Formula; Space group; System; Functional; Remark; Result
CuAl2 (copper dialuminide); I4/mcm, #140; cleavage along the (101) plane, C16-type, Al/Al cleavage, interplanar distance 1.20 Å at the cut; PBEsol on rescaled r2SCAN geometries; not checked against measurements; "ideal work of separation to form two surfaces relaxed with (1×1) periodicity 2.65 J m-2; ideal work of separation W_sep to create two unrelaxed surfaces 2.72 J m-2; σ_max of the rigid traction–separation curve (estimated at the r²SCAN peak position) 16.6 GPa"
reaction Ti(CH3)2Cp2* → Ti(CH2)(CH3)Cp2* + H* on Si/Ti-terminated C54-TiSi2(131) (axes a < b < c); -; -; rev-vdW-DF2; "this method puts whole depositions too far uphill; an adsorbate's ring lies on the surface, and has nearly left its metal"; reaction energy with each species adsorbed separately -0.13 eV
decomposition of Al(C2H5)3* to Al(C2H5)2* + C2H5* on C2H5-covered Al/Rh-terminated RhAl(110) at 4.0 C2H5/nm²; -; supercell area of 1.01 nm²; optB88-vdW//rev-vdW-DF2; "the same calculation in rev-vdW-DF2 missed its lab check on clean surfaces' barriers; it may split as it lands; the barrier may be too high, as the path starts above the reactants' lowest state; the layer rearranges into a higher form than its reference, and a lower one may exist; the saddle is mainly another motion than the bond's breaking"; reaction barrier measured from the adsorbed reactant 0.79 eV
attack of OH⁻, accompanied by N(CH3)4⁺, that cleaves the Ge–Si bond of GeH(SiH3)(OH)-SiH3 (a molecular model of SiGe) in water; -; 3 additional explicit water molecules, 1 M preassociated etchant, direct pathway without adduct formation; ωB97M-V/SMD//B3LYP-D4; this method missed its lab check; "Gibbs free energy of the reactant complex relative to the separated reactants at 25 °C 4.8 kJ/mol; free energy of activation for step 1 (Ge-Si bond rupture with Ge-O bond formation) relative to the separate reactants at 25 °C 79.6 kJ/mol; Gibbs free energy of the intermediate (bond cleaved, new group on the central atom) relative to the separated reactants at 25 °C 63.8 kJ/mol; ΔG‡(TS2, H transfer) measured from the separated reactants at 25 °C 80.6 kJ/mol; Gibbs energy ΔG of the post-reactive complex relative to the reactants at infinite separation (25 °C) -7.7 kJ/mol"
solid Sr(C11H14F6NO3)2 (C11H14F6NO3 has SMILES CCOCCOCCN=C(C=C([O-])C(F)(F)F)C(F)(F)F); -; molecular crystal in P21, 4 formula units in the primitive cell, hypothetical structure modelled on the Ba analogue; PBE0-D4//rev-vdW-DF2; the same calculation in rev-vdW-DF2 missed its lab check on differences between like compounds; "static energy of sublimation ΔE_sub, phonons and molecular vibrations excluded 134.3 kJ/mol; subl. enthalpy (298 K, ΔE_static − 2RT approximation) 129.3 kJ/mol; dispersion component (D4) of the static energy of sublimation 154.1 kJ/mol"
diamond cubic silicon; Fd-3m, #227; Au_Si–N_Si, total spin moment of 2 μB in the 0 charge state and 1 μB in the -1 charge state; DFT (r2SCAN); "the spin is unsure; from an extrapolated curve; such values missed their lab check"; "ΔE_rel at q = -1, initial geometry q = 0 0.13 eV; S (q = -1, from the q = 0 geometry) 8.6"
amorphous In-Ga-Zn-O (In:Ga:Zn = 3:1:1); -; O atom (bonded to 2 In and 2 Ga at 1.90 to 2.62 Å), undefected host, quenched structure no. 7; r2SCAN with semicore states; "such values missed their lab check; a learned potential made the glass"; C_Q (e²qQ/h) of ¹⁷O 4.80 MHz
transition state for diffusion of F into the Mo/Si-terminated tetragonal MoSi2(110) surface; -; the most weakly bound atom of an adsorbed layer of 5.6 F atoms/nm² (3 per cell), with the others left on the surface, between its most stable site on the surface and that 2.15 to 4.3 Å deep; rev-vdW-DF2; the saddle leads to a state with a displaced host atom; "largest atomic displacement in the host lattice caused by all the cell's fluorine atoms together 1.76 Å; host deformation energy E_def (per cell, all F atoms combined) 3.64 eV"